Simulation summary

The initial uptake of tetrakis(dimethylamido)zirconium with no inhibitor on bare Cu(111) versus amorphous Si3N4 with 4.3 NH2 and 4.3 NH per nm² (precursor at 10 Pa) was studied in transition-state theory on optB88-vdW//r2SCAN+rVV10 (no better than guessing on published processes) (remark: r2SCAN+rVV10 missed its lab check on sticking probabilities; first steps on ideal surfaces, not a film's selectivity; one patch of a glass that a learned potential made; the slab has a lower form; this approach missed its lab check on selectivity; uptake on Cu(111) may be too high), where its log10 of the uptake rate on Cu(111) over that on Si3N4 (150 °C) equals 0.1, its log10 of the uptake rate on Cu(111) over that on Si3N4 (250 °C) equals 1.4 and its log10 of the uptake rate on Cu(111) over that on Si3N4 (350 °C) equals 2.0.